According to r2SCAN+rVV10, a freestanding HfO2 membrane with (211) faces and 5 cation layers, derived from the antipolar orthorhombic Pbca polymorph (indexed on a 10.0 × 5.2 × 5.0 Å cell, with 3 HF taken up on each face per 89 Å² cell) (remark: not checked against measurements; sensitive to the arrangement of H) has an absolute vacuum-level difference between the two surfaces of 0.00 eV and an ionization energy shift with respect to the bare film (referenced to the bulk band edge, average of both faces) of 0.44 eV.